Simulation summary

| formula | symmetry | theory | unit cell dimension a [angstrom] | c [angstrom] | mass density [g/cm^3] | average nearest-neighbor distance [angstrom] | mean interatomic distance between aluminum and its 4 nearest neighbouring atoms [angstrom] |
|---|---|---|---|---|---|---|---|
| CoAlGe | P4/nmm | r²SCAN | 3.986 | 5.497 | 6.029 | 2.406 | 2.471 |